InGaZnO4 (indium gallium zinc oxide) (P2/m), vacant Zn site, no cation disorder, net spin moment per supercell 1 μB in charge state +1 and 0 μB in charge state 0 by r2SCAN meta-GGA (remark: one charge is never the lowest (negative U); such energies were too low in their lab check) -> vertical emission energy for radiative electron capture at charge state +1 0.19 eV, E_abs for hole photoemission to the valence band from q = +1 (vertical) 1.60 eV
β-Ga2O3 (C2/m), C at an interstitial site, spin magnetic moments of 1 and 0 μB in charge states +1 and 0, respectively, metastable in charge state +1 by HSE06 hybrid DFT (remark: one charge is never the lowest (negative U); the host also self-traps holes; such energies were too low in their lab check) -> classical (Franck-Condon) emission energy for radiative hole capture at charge 0 1.62 eV, E_abs for hole photoemission to the valence band from q = +1 (vertical) 4.16 eV
GaN (gallium nitride), interstitial Ga, total magnetic moment 1 μB for q = +2 and 0 μB for q = +1 by r2SCAN meta-GGA (remark: such energies were too low in their lab check) -> vertical emission energy for radiative electron capture at charge state +2 0.09 eV, E_abs for electron photoemission to the conduction band from q = +1 (vertical) 1.76 eV, classical (Franck-Condon) emission energy for radiative hole capture at charge +1 0.61 eV, E_abs for hole photoemission to the valence band from q = +2 (vertical) 2.27 eV
baddeleyite-type HfO2, Os substitutional on Hf, total magnetic moment 2 μB for q = +2 and 3 μB for q = +1 by HSE06 hybrid DFT (remark: a lower electronic state was found; such energies were too low in their lab check) -> vertical emission energy for radiative electron capture at charge state +2 2.66 eV
Si, substitutional Pt atom, total magnetic moment 0 μB for q = 0 and 1 μB for q = -1 by HSE06 hybrid DFT (remark: the spin is unsure; such energies were too low in their lab check) -> vertical emission energy for radiative electron capture at charge state 0 0.11 eV, E_abs for electron photoemission to the conduction band from q = -1 (vertical) 0.39 eV, classical (Franck-Condon) emission energy for radiative hole capture at charge -1 0.75 eV, E_abs for hole photoemission to the valence band from q = 0 (vertical) 1.03 eV
alpha-quartz SiO2 (P3_221), Pd substitutional on Si, spin magnetic moments of 1 and 0 μB in charge states -1 and -2, respectively, metastable in charge state -2 by HISS (remark: a lower electronic state was found; a lower state was found; such values missed their lab check) -> vertical emission energy for radiative electron capture at charge state -1 1.86 eV, E_abs for electron photoemission to the conduction band from q = -2 (vertical) 4.52 eV, classical (Franck-Condon) emission energy for radiative hole capture at charge -2 4.45 eV, E_abs for hole photoemission to the valence band from q = -1 (vertical) 7.11 eV
beta-Si3N4, Mg substitutional on Si, total magnetic moment 1 μB for q = -1 and 0 μB for q = -2 by r2SCAN meta-GGA (remark: such energies were too low in their lab check) -> vertical emission energy for radiative electron capture at charge state -1 3.32 eV, E_abs for hole photoemission to the valence band from q = -1 (vertical) 1.67 eV
bixbyite In2O3 (Ia-3), oxygen divacancy (Va_O–Va_O), spin magnetic moments of 1 and 0 μB in charge states +3 and +2, respectively, metastable in charge state +3 by HISS (remark: one charge is never the lowest (negative U); the pair isn't bound at some charges; such values missed their lab check) -> vertical emission energy for radiative electron capture at charge state +3 0.95 eV, E_abs for electron photoemission to the conduction band from q = +2 (vertical) 2.51 eV
4H-SiC (P63mc), interstitial Au, net spin 1 μB at charge 0 and 0 μB at charge -1, in a metastable form at charge 0 by HSE06 hybrid DFT (remark: one charge is never the lowest (negative U); such energies were too low in their lab check) -> vertical emission energy for radiative electron capture at charge state 0 0.55 eV, E_abs for electron photoemission to the conduction band from q = -1 (vertical) 1.44 eV, classical (Franck-Condon) emission energy for radiative hole capture at charge -1 1.71 eV, E_abs for hole photoemission to the valence band from q = 0 (vertical) 2.59 eV
monoclinic ZrO2 (P2_1/c), Hg substitutional on Zr, total magnetic moment 0 μB for q = +2 and 1 μB for q = +1 by HISS (remark: such values missed their lab check) -> vertical emission energy for radiative electron capture at charge state +2 3.84 eV
HfZrO4 (Pc), Mn on Hf's site, net spin 4 μB at charge -1 and 5 μB at charge -2 by r2SCAN meta-GGA (remark: such energies were too low in their lab check) -> vertical emission energy for radiative electron capture at charge state -1 0.81 eV, E_abs for electron photoemission to the conduction band from q = -2 (vertical) 3.33 eV
GaAs (gallium arsenide), As-on-Ga antisite, total magnetic moment 0 μB for q = +2 and 1 μB for q = +1 by DD-r2SCAN (remark: such values missed their lab check) -> vertical emission energy for radiative electron capture at charge state +2 0.77 eV, E_abs for electron photoemission to the conduction band from q = +1 (vertical) 1.09 eV, classical (Franck-Condon) emission energy for radiative hole capture at charge +1 0.26 eV, E_abs for hole photoemission to the valence band from q = +2 (vertical) 0.58 eV
HfSiO4 (I4_1/amd), vacant Si site, spin magnetic moments of 1 and 2 μB in charge states -1 and -2, respectively, metastable in charge state -2 by DD-r2SCAN (remark: one charge is never the lowest (negative U); such values missed their lab check) -> vertical emission energy for radiative electron capture at charge state -1 0.68 eV, E_abs for electron photoemission to the conduction band from q = -2 (vertical) 2.97 eV, classical (Franck-Condon) emission energy for radiative hole capture at charge -2 5.61 eV, E_abs for hole photoemission to the valence band from q = -1 (vertical) 7.91 eV
C (Fd-3m), Hg on C's site, net spin 2 μB at charge 0 and 1 μB at charge -1 by DD-r2SCAN (remark: the spin is unsure; such values missed their lab check) -> vertical emission energy for radiative electron capture at charge state 0 2.52 eV, E_abs for electron photoemission to the conduction band from q = -1 (vertical) 2.80 eV, classical (Franck-Condon) emission energy for radiative hole capture at charge -1 2.78 eV, E_abs for hole photoemission to the valence band from q = 0 (vertical) 3.07 eV
α-Al2O3 (R-3c), vacancy of Al, net spin 3 μB at charge 0 and 2 μB at charge -1 by DD-r2SCAN (remark: the spin is unsure; such values missed their lab check) -> vertical emission energy for radiative electron capture at charge state 0 6.04 eV, E_abs for electron photoemission to the conduction band from q = -1 (vertical) 9.13 eV, classical (Franck-Condon) emission energy for radiative hole capture at charge -1 1.02 eV, E_abs for hole photoemission to the valence band from q = 0 (vertical) 4.11 eV
ZnO (zinc oxide), vacant Zn site, total magnetic moment 3 μB for q = +1 and 2 μB for q = 0 by HISS (remark: such values missed their lab check) -> vertical emission energy for radiative electron capture at charge state +1 1.51 eV, E_abs for hole photoemission to the valence band from q = +1 (vertical) 1.95 eV